According to PBEsol ΔSCF on r2SCAN+rVV10 geometries, a C atom (bonded to 3 H and C; C-C 1.53 Å) of intact adsorbed AlEt3 on surface-hydroxylated m-ZrO₂(1̄11) (4.5 OH_br/nm²) (coverage 0.75 per nm²) (remark: not checked against measurements; a bond of the surface opens) has a ΔBE(C 1s) vs. C bonded to 3 H and C in AlEt3(g) of -1.11 eV.

At the PBEsol ΔSCF on r2SCAN+rVV10 geometries level, a C atom (bonded to 3 H and C) of intact adsorbed Si(nPr)Cl3 on hydroxylated anatase TiO2(001), with 4.7 terminal OH per nm² (coverage 0.78 per nm²) (remark: not checked against measurements; the real surface's full reconstruction is left out) shows a core-level C 1s binding-energy shift (relative to C bonded to 3 H and C in gaseous Si(nPr)Cl3) of -1.05 eV.

At the PBEsol ΔSCF on r2SCAN+rVV10 geometries level, a C atom (in C2H5; bonded to 2 H and C, and to 2 Cu of the surface) of the adsorbed product of the step ZnEt2 → ZnEt* + Et* on bare Cu(110) (coverage 0.93 per nm²) (remark: not checked against measurements; the product may have lower forms) shows a C 1s CLS (reference: C bonded to 3 H and C in gas-phase Et2Zn, work function φ of the adsorbate-free surface added) of -2.26 eV.

At the r2SCAN ΔSCF on r2SCAN+rVV10 geometries level, a C atom (bonded to 3 H and N) of intact adsorbed HNEtMe on hydroxylated m-HfO₂(1̄11) with terminal and bridging OH coverages of 2.3 and 2.3 nm⁻² (coverage 0.76 per nm²) (remark: not checked against measurements) shows a core-level C 1s binding-energy shift (relative to C bonded to 3 H and N in gaseous HNEtMe) of -0.74 eV, an initial-state part of the C 1s shift (relative to C bonded to 3 H and N in gaseous HNEtMe) of 0.58 eV and a final-state (screening) part of the C 1s shift (relative to C bonded to 3 H and N in gaseous HNEtMe) of -1.32 eV.

According to HSE06 ΔSCF on r2SCAN+rVV10 geometries, a C atom (in C6H18HfN3; bonded to 3 H and N; one of 6 alike) of the adsorbed product of the step S-H* + Hf(NMe2)4 → S-Hf(NMe2)3* + HNMe2 on zinc-blende ZnS(110), with one H2S for each top Zn, a third of them split into SH and H (coverage 0.82 per nm²) (remark: not checked against measurements; the surface is metastable, as it has a lower form; the product may have lower forms) has a C 1s binding-energy shift relative to gas-phase Hf(NMe2)4 (C bonded to 3 H and N), averaged over 8 atoms of this kind of -0.71 eV.

At the HSE06 ΔSCF on r2SCAN+rVV10 geometries level, a C atom (bonded to 2 H, N and C; one of 6 alike) of intact adsorbed Al(NEt2)3 on α-cristobalite SiO2(101) with 4.9 single silanols per nm² (coverage 0.61 per nm²) (remark: not checked against measurements; at best metastable, as a reacted form is lower) shows a core-level C 1s binding-energy shift (relative to C bonded to 2 H, N and C in gaseous Al(NEt2)3) of -0.07 eV.

At the HSE06 ΔSCF on r2SCAN+rVV10 geometries level, a C atom (bonded to O and 2 C, and to N of the surface) of intact adsorbed hexafluoroacetylacetone (enol) on clean GaN(101̄0) surface (coverage 1.01 per nm²) (remark: not checked against measurements; at best metastable, as a reacted form is lower) shows a C 1s ΔBE (ref. C in gas-phase hfacH, bonded to O and 2 C, bonds to non-H atoms 1.23, 1.43 and 1.54 Å) of -1.77 eV.

At the r2SCAN ΔSCF on r2SCAN+rVV10 geometries level, a C atom (in CH3; bonded to 3 H, and to 2 Rh of the surface) of the adsorbed product of the step OMe* → O* + CH3* (earlier: OMe is adsorbed alone) on bare Rh(111) (coverage 1.01 per nm²) (remark: not checked against measurements; the product may have lower forms) shows a core-level C 1s binding-energy shift (relative to C bonded to 3 H and O in gaseous MeOH, after adding the adsorbate-free surface's work function) of -3.92 eV, an initial-state part of the C 1s shift (relative to C bonded to 3 H and O in gaseous MeOH, after adding the adsorbate-free surface's work function) of 0.29 eV and a final-state (screening) part of the C 1s shift (relative to C bonded to 3 H and O in gaseous MeOH, after adding the adsorbate-free surface's work function) of -4.21 eV.

According to HSE06 ΔSCF on r2SCAN+rVV10 geometries, a C atom (in a molecule with no bond to the surface; bonded to 2 C and F; one of 2 alike) of intact adsorbed hexafluorobutadiene on amorphous Al2O3 with 7.2 OH per nm² (coverage 0.90 per nm²) (remark: not checked against measurements; one small patch, and a learned potential made the glass; the surface is metastable, as it has a lower form) has a ΔBE(C 1s) vs. gas-phase C₄F₆ C bonded to 2 C and F of -1.42 eV.

According to r2SCAN ΔSCF on r2SCAN+rVV10 geometries, a C atom (bonded to H and 2 C, and to N of the surface) of intact adsorbed Ru(EtCp)2 on clean AlN(101̄0) surface (coverage 0.59 per nm²) (remark: not checked against measurements; partly dissociated, with a bond stretched by over 18%) has a core-level C 1s binding-energy shift (relative to C bonded to H, 2 C and Ru in gaseous Ru(EtCp)2, 1.43, 1.43 and 2.18 Å from its heavy neighbours) of 0.86 eV, an initial-state part of the C 1s shift (relative to C bonded to H, 2 C and Ru in gaseous Ru(EtCp)2, 1.43, 1.43 and 2.18 Å from its heavy neighbours) of 1.96 eV and a final-state (screening) part of the C 1s shift (relative to C bonded to H, 2 C and Ru in gaseous Ru(EtCp)2, 1.43, 1.43 and 2.18 Å from its heavy neighbours) of -1.10 eV.

According to r2SCAN ΔSCF on r2SCAN+rVV10 geometries, a C atom (bonded to 3 H and Al) of intact adsorbed AlMe2(OiPr) on pristine iridium (111) substrate (coverage 0.98 per nm²) (remark: not checked against measurements; partly dissociated, with a bond stretched by over 18%) has a core-level C 1s binding-energy shift (relative to C bonded to 3 H and Al in gaseous AlMe2(OiPr), 1.95 Å from its heavy neighbour, after adding the adsorbate-free surface's work function) of -0.99 eV, an initial-state part of the C 1s shift (relative to C bonded to 3 H and Al in gaseous AlMe2(OiPr), 1.95 Å from its heavy neighbour, after adding the adsorbate-free surface's work function) of 0.92 eV and a final-state (screening) part of the C 1s shift (relative to C bonded to 3 H and Al in gaseous AlMe2(OiPr), 1.95 Å from its heavy neighbour, after adding the adsorbate-free surface's work function) of -1.91 eV.

According to r2SCAN ΔSCF on r2SCAN+rVV10 geometries, a C atom (in C4H10AlO; bonded to 3 H and C; one of 2 alike) of the adsorbed product of the step O-H* + AlMe2(OiPr) → O-AlMe(OiPr)* + CH4 on hydroxylated β-Ga2O3(010), with 5.8 terminal OH and 5.8 bridging OH per nm² (coverage 0.73 per nm²) (remark: not checked against measurements; the product may have lower forms) has a shift in carbon 1s binding energy from that of carbon bonded to 3 H and one C in gaseous dimethylaluminium isopropoxide of -0.59 eV, an initial-state part of the C 1s shift (relative to C bonded to 3 H and C in gaseous AlMe2(OiPr)) of 0.50 eV and a final-state part of the C 1s core-level shift relative to C bonded to 3 H and C in gas-phase AlMe2(OiPr) of -1.09 eV.